* BaSrTiTe2Se2 (P2_1): DFT (r2SCAN) (remark: doubtful: the cell and its end members may not have kept one structure) mixing enthalpy with respect to P21/m BaSrTiSe4 and P21/m BaSrTiTe4 6.507 meV/atom